Calculated properties

[PBEsol] Pd6Cu2Ge in C2/m, (100) surface, 8.0 Å film (remark: doubtful): electronic density of states near the Fermi level (within about 0.2 eV) = 0.682 states/eV per atom
[optB88-vdW] Rh5Pt3 in P4/mmm, (110) surface, 7.7 Å film (remark: doubtful): electronic density of states near the Fermi level (within about 0.2 eV) = 1.674 states/eV per atom
[PBEsol] Mg3TiNi4 in P4/mmm, (110) surface, 10.5 Å film: electronic density of states near the Fermi level (within about 0.2 eV) = 0.676 states/eV per atom
[r²SCAN] Ir4Zn5, (110)-oriented slab, t_film ≈ 11 Å, surface ∥ parent {100}_cubic, outermost Zn → Cd: electronic density of states near the Fermi level (within about 0.2 eV) = 0.834 states/eV per atom
[optB88-vdW] PdZrAs2(100) in P4/nmm, No. 129, 5.8 Å slab (remark: doubtful): electronic density of states near the Fermi level (within about 0.2 eV) = 0.725 states/eV per atom
[PBEsol] NiV2Se4, (010)-oriented slab, ~8 Å thick: electronic density of states near the Fermi level (within about 0.2 eV) = 0.803 states/eV per atom
[PBEsol] CaY5Ru4 in P4/mmm, No. 123: electronic density of states near the Fermi level (within about 0.2 eV) = 0.622 states/eV per atom, Voigt–Reuss–Hill shear modulus = 33.98 GPa, aggregate Young's modulus Y (VRH) = 88.19 GPa, second-order elastic constant C11 = 170.5 GPa, second-order elastic constant C12 = 40.06 GPa, second-order elastic constant C13 = 38.98 GPa
[BEEF-vdW] VAu3 in P4/nmm, No. 129: electronic density of states near the Fermi level (within about 0.2 eV) = 0.725 states/eV per atom
[r²SCAN] Ti2MoCu(110) in Fm-3m, No. 225, 6.5 Å slab: electronic density of states near the Fermi level (within about 0.2 eV) = 1.003 states/eV per atom
[vdW-DF-C09] Ti7Co6(10-11) in R-3m, No. 166, 4.2 Å slab: electronic density of states near the Fermi level (within about 0.2 eV) = 1.361 states/eV per atom, spin polarisation in the vicinity of the Fermi level = -3.62 %, maximum spin magnetic moment on a single atom = 0.797 μB
[PBEsol] Sc4TiIn5(110) in P4/mmm, No. 123, 6.6 Å slab: electronic density of states near the Fermi level (within about 0.2 eV) = 1.126 states/eV per atom, spin polarisation in the vicinity of the Fermi level = -5.68 %, maximum spin magnetic moment on a single atom = 0.855 μB
[PBEsol] Rb2NbCl6(111) in Fm-3m, No. 225, 5.7 Å slab: electronic density of states near the Fermi level (within about 0.2 eV) = 1.239 states/eV per atom